First-principles data

1. amorphous Ga2O3, O atom (bonded to 3 Ga at 1.83 to 2.10 Å), defect-free, quenched sample 5: r2SCAN with semicore states (remark: such values missed their lab check; a learned potential made the glass) quadrupole coupling C_Q of ¹⁷O 2.69 MHz